H2 adsorbed on a-HfO2 (6.7 OH/nm²) bearing O-Ru(C6H6)(chd·H)* formed by O-H* + Ru(C6H6)(chd) → O-Ru(C6H6)(chd·H)* (cell footprint 1.19 nm²) was studied in transition-state theory on ωB97M-V//r²SCAN+rVV10 (remark: not checked against measurements; one patch of a glass that a learned potential made), where its Arrhenius activation energy of molecular desorption (250 °C) equals 0.04 eV, its log10 of the rate constant of molecular desorption in s⁻¹ (150 °C) equals 12.2, its log10 of the rate constant of molecular desorption in s⁻¹ (250 °C) equals 12.4, its log10 of the rate constant of molecular desorption in s⁻¹ (350 °C) equals 12.4 and its log10 of the rate constant of molecular desorption in s⁻¹ (450 °C) equals 12.4.